Crystal, Space group, Case, Functional, Remark, Result
rhombohedral Sc4Zn3Al, R-3m, -, r²SCAN, -, heat of formation -0.45 eV/atom
tetragonal ordered LaCd0.5Zn0.5AsO, P-4m2, "neutral Zn vacancy defect (Vac_Zn), calculated in a cell of 32 atoms", r²SCAN, doubtful: the result may have an error that comes from the set-up or the analysis, average nearest-neighbor outward relaxation at the defect site -0.068 angstrom
triclinic Li6Nb2PO6, P1, middle dopant–dopant configuration, WC, "doubtful: the moment doesn't fit the electron count, so bands are partly filled on this k-mesh", total magnetization of the cell 0.667 Bohr magnetons; maximum spin magnetic moment on a single atom 0.244 Bohr magnetons
tetragonal Mg8Ga, I4/mmm, -, MACE-MPA-0 (machine-learned potential), -, heat of formation -0.02 eV/atom
triclinic GeSiC, P1, "neutral Si-on-Ge antisite (Si_Ge) (site 1 of 4), 48-atom supercell, referenced to the pure elements", LDA, doubtful: it includes the strain energy of another functional's geometry, energy of formation -0.15 eV
CaIrO3, P6322, "Sb substituting for Ir, 1 in 6", AM05, doubtful: it includes the strain energy of another functional's geometry, substitution energy -2.00 eV
tetragonal ordered Cd0.5Hg0.5Ge0.5Si0.5P2, I-4, -, MACE-MPA-0+D3(BJ) (machine-learned potential), -, ΘD (elastic) 271.6 K
orthorhombic Zr2PdSi2, Immm, "neutral Pd-on-Si antisite (Pd_Si), calculated in a cell of 35 atoms", HSE06, -, density of states N(E) averaged over approximately EF ± 0.4 eV 0.457 states/eV per atom
AuCu6Sn5, P-6m2, "neutral Sn vacancy (site 3 of 3), 36-atom cell", PBEsol, -, density of states N(E) averaged over approximately EF ± 0.4 eV 0.373 states/eV per atom
K2ZnO2, Ibam, "Rb substituting for K, 1 in 12", SCAN+rVV10, -, calculated maximum gap around the Fermi energy 2.551 eV; calculated energy gap between occupied and unoccupied states 2.551 eV
(110) tetragonal Mg5NiZn4 surface, P4/mmm, film thickness 6.7 Å, r²SCAN, "doubtful: the cells may differ in a second way, such as a distortion that only some of them made, so their differences needn't come from the stated change", work function Φ 4.08 eV
TaRh6Pt5, Cmmm, -, PBEsol, -, lowest Γ-point phonon frequency excluding acoustic modes (imaginary reported as negative) 95.95 1/cm